## Pb4C3Ge in Pmm2
SCAN results
DOS within ~0.2 eV of E_F: 0.425 states/eV per atom

## TaNb2N3 in Pmn21, -0.8% biaxial strain in the (001) plane
PET-OMAD-S (machine-learned potential) results
strain energy per atom: 2.869 meV/atom
direction-averaged in-plane stress σ_ip (positive for tension): -5.454 GPa

## NiAs-type PtSn in P63/mmc
CHGNet 0.3.0 (machine-learned potential) results
remark: doubtful: it relaxed to a cell whose proportions differ from the given one's by over 8%; without LO-TO splitting
top zone-centre optical mode: 112 cm⁻¹

## MoSi3C4 in P3m1
PET-MAD-S 1.6 (machine-learned potential) results
ΔH_f: -0.1 eV atom⁻¹

## ThSbTe in P4/nmm, +2% biaxial strain in the (100) plane
SevenNet-0 (machine-learned potential) results
mean atomic volume: 31 Å³ per atom

## GaPtAg2 in F-43m
WC results
DOS within ~0.2 eV of E_F: 0.343 states/eV per atom
average v_F: 10.11 10⁵ m/s

## AlB2-type ScB2 in P6/mmm, at 3 GPa
GGA-PBE results
unit-cell edge length a: 3.130 Å
cell parameter along the c axis: 3.506 Å
D_calc: 3.717 g/cm3
average nearest-neighbor distance: 2.044 Å
minimum first-shell distance around Sc: 2.518 Å
longest Sc–neighbour distance in the first coordination sphere: 2.518 Å
lab value: ScB2 (AlB2 type, P6/mmm) at ambient pressure: a = 3.148 Å (X-ray powder diffraction); ScB2 (P6/mmm) at ambient pressure: density = 3.65 g/cm³

## YScSi2O7 in C2/c, C2 order with 33% unlike pairs
r²SCAN results
total energy with respect to the C2 configuration with 100% unlike-atom pairs: 21.78 meV/atom

## Li2Si2O5 in Ccc2, +2% biaxial strain in the (001) plane
GGA-PBEsol results
electron band mass: 0.55 mₑ

## ε-ZrH2 in I4/mmm
BLYP results
DOS within ~0.2 eV of E_F: 0.194 states/eV per atom
average v_F: 4.551 10⁵ m/s
unscreened plasma energy averaged over polarisation directions: 3.699 eV
in-plane Drude plasma frequency: 3.650 eV
intraband plasma energy for polarisation parallel to the c axis: 3.795 eV
product of resistivity and electron mean free path, averaged over directions: 19.50 10⁻¹⁶ Ω m²

## Ti4FeIr2Cu in R-3m
MACE-MPA-0 (machine-learned potential) results
single-crystal elastic constant C44: 44.95 GPa

## VNiCaO4 in Pmmn
r²SCAN results
net spin moment: 0.4 μB per atom